First-principles data

transition-state theory on ωB97M-V//r2SCAN+rVV10 gives the reaction Ru(PhEt)(Et-chd·H)* + H2 → RuH(PhEt)* + Et-chd·H2 on amorphous HfO2 (6.7 OH/nm²) after the reaction O-H* + Ru(PhEt)(Et-chd) → O-Ru(PhEt)(Et-chd·H)* (supercell area 1.19 nm², p_gas = 10 Pa) (remark: not checked against measurements; a lower path may exist; one patch of a glass that a learned potential made; the precursor's own reaction is doubtful; the saddle may be that of another motion) a log10 of the site-normalized net reaction rate in s⁻¹ at 150 °C, with competing channels neglected of -11.2, a log10 of the site-normalized net reaction rate in s⁻¹ at 250 °C, with competing channels neglected of -8.4, a log10 of the site-normalized net reaction rate in s⁻¹ at 350 °C, with competing channels neglected of -6.4 and a log10 of the site-normalized net reaction rate in s⁻¹ at 450 °C, with competing channels neglected of -5.0.